Calculated properties

Within PBE, a neutral Zr vacancy (V$_\text{Zr}$) (4-fold site) in Ge1 O8 Zr3 (space group I$\bar{4}$2m) (periodic cell with 24 atoms) is found to have a total magnetic moment per cell of 4 μ_B.